HfZrTa<sub>2</sub>Ge<sub>2</sub> (I4mm, no. 107)
functional: GGA-PBEsol
C33: 329.1 GPa
C44: 80.40 GPa
Poisson's ratio from the Hill-averaged bulk and shear moduli: 0.317